SiH2* dissociation into SiH* and H* on the Si-terminated C49-TiSi2(021) surface (a < c < b) by rev-vdW-DF2 (remark: not checked against measurements) => reaction energy (each species adsorbed separately) -0.49 eV
amorphous-phase InGaZnO4, O atom (bonded to 3 In and 1 Ga; 2.58 Å from the defect) at an O vacancy (charge +2; the missing O was bonded to 3 In and 1 Zn; nearest metals In at 2.2 Å, Zn at 2.3 Å, In at 2.4 Å, In at 2.6 Å and Ga at 3.1 Å) by LAK on r²SCAN geometries (remark: such values missed their lab check; a learned potential made the glass) => quadrupole coupling C_Q of ¹⁷O -0.68 MHz
Ce on the Al site at the 180° domain boundary on the (11-20) plane in wurtzite AlN, armchair IDB, q = +1, 1 defect per 107 Å² of wall, rigid planar wall motion by LDA on r²SCAN+rVV10 geometries (remark: not checked against measurements) => barrier for the same area of wall without the defect 1.946 eV
Ruddlesden-Popper Sr4Ti3O10 supercell (2 f.u.) in which Hf replaces 1 of the Ti atoms, stress-free, space group C2/m, the ideal Ruddlesden-Popper cell's axes a ≤ b, single domain at 0 K and fixed strain by r²SCAN+rVV10 with PBEsol's Born charges and ε∞ (remark: this method missed its lab check) => mean static permittivity 120, static permittivity along a 158, static permittivity along b 158, static permittivity along c 43.5
otherwise H-covered Si(001)-2×1, reaction BH3(g) → BH2* + H* (dissociative adsorption) at the two atoms of one dimer (bare Ge and bare Ge), 2.36 nm² cell by HSE06-D3(BJ)//r²SCAN+rVV10 (remark: not checked against measurements) => adsorption energy before reaction (negative if bound) -1.65 eV, reaction energy (from the separated reactants to the product) -1.81 eV
the reaction CH2COH* → CHCOH* + H* on Ni(111) by harmonic transition-state theory on r²SCAN+rVV10//rev-vdW-DF2 (remark: the same calculation in rev-vdW-DF2 missed its lab check on barriers; the saddle is mainly another motion than the bond's breaking) => log10 of the forward rate constant in s⁻¹ (200 °C) 10.7, log10 of the forward rate constant in s⁻¹ (300 °C) 11.0, log10 of the forward rate constant in s⁻¹ (400 °C) 11.3, log10 of the backward rate constant in s⁻¹ (300 °C, per site at unit coverages) 5.0
OH-terminated a-WO3 (4.1 OH/nm²) as a model for tungsten native oxide, reaction Ru(tmm)(CO)3 → C7H5O3Ru* + H* (by C-H scission; Ru(tmm)(CO)3 = tricarbonyl(trimethylenemethane)ruthenium), 1.46 nm² periodic slab model by HSE06-D3(BJ)//r²SCAN+rVV10 (remark: not checked against measurements; one patch of a glass that a learned potential made) => reaction energy (from the separated reactants to the adsorbed products) 0.74 eV
H_i defect in amorphous In-Ga oxide, cation ratio In:Ga = 3:1, Fermi energy at EC, chemical potential set by ½H2 by DFT-r2SCAN (remark: a learned potential made the glass; not checked against measurements) => standard deviation over samples of the formation energy at the most stable site (charge +1) 0.17 eV, standard deviation over samples of the formation energy at the most stable site (charge -1, counting only the hydride at -1) 0.13 eV
c-Si (Fd-3m) containing 1.5×10²¹ B atoms per cm³ on lattice sites (3.12 at.%), periodic charge-neutral doping, pristine r2SCAN lattice constants, SOC not included by TASK on r²SCAN geometries (remark: the same calculation in HSE06 missed its lab check) => optical effective mass of the holes 0.362 m_e, unscreened plasma energy 2.43 eV
gas-phase reaction Sb(NHtBu)3 → Sb(NH2)(NHtBu)2 + Me2C=CH2 by CCSD(T)//PBE0-D3(BJ) (remark: not checked against measurements) => reaction enthalpy at 298 K 62.5 kJ/mol
formation of trigonal-bipyramidal [ZrF3(OH)2]⁻(aq) from octahedral [ZrF3(OH)2(H2O)]⁻(aq) (both singlets), mass-balanced with liquid-phase water by ωB97M-V/SMD//B3LYP-D4 with no outer waters (remark: not checked against measurements) => standard Gibbs energy change at 25 °C 12.5 kJ/mol
gaseous GeH2(OMe2), name: (dimethyl ether)dihydridogermanium by ωB97M-V without VV10//ωB97X-D3(BJ) (remark: not checked against measurements) => mean static electronic polarizability 10.7 Å³